DFT results

- GaS (space group R-3m), Fe dopant on a Ga site, 1/14 substitution: HISS calculated HOMO-LUMO energy gap ΔE<sub>HL</sub> 1.173 eV, net magnetic moment of the simulation cell (spin only) 5 Bohr magnetons, largest atomic spin magnetic moment 3.763 Bohr magnetons
- Ta<sub>3</sub>S<sub>5</sub> (space group P1): PBEsol calculated HOMO-LUMO energy gap ΔE<sub>HL</sub> 0.000 eV
- Mg<sub>3</sub>Nb<sub>6</sub>O<sub>11</sub> (space group P-3m1), Cu dopant on a Mg site (4-fold site), 1/6 substitution: HSE06 calculated HOMO-LUMO energy gap ΔE<sub>HL</sub> 0.000 eV, largest atomic spin magnetic moment 0.055 Bohr magnetons
- LaYO2 (space group R-3m), Sc substituting for Y, 1 in 7: HSE12 calculated HOMO-LUMO energy gap ΔE<sub>HL</sub> 0.043 eV
- B5N3P2 (space group R3m), neutral P-on-B antisite (site 3 of 5), 40-atom cell: HSE06 calculated HOMO-LUMO energy gap ΔE<sub>HL</sub> 0.000 eV
- ZrTe<sub>5</sub> (space group Cmcm), Pd dopant on a Zr site, with 16.7% palladium: rVV10 calculated HOMO-LUMO energy gap ΔE<sub>HL</sub> 0.000 eV
- YCuF<sub>6</sub> (space group R-3), neutral O interstitial, supercell of 32 atoms: DD-PBE0 calculated HOMO-LUMO energy gap ΔE<sub>HL</sub> 4.215 eV, net magnetic moment of the simulation cell (spin only) 8 Bohr magnetons, largest atomic spin magnetic moment 1.390 Bohr magnetons
- tetragonal spinel GeCu<sub>2</sub>O<sub>4</sub>, Nb dopant on a Cu site, 1/8 substitution: SOGGA calculated HOMO-LUMO energy gap ΔE<sub>HL</sub> 0.000 eV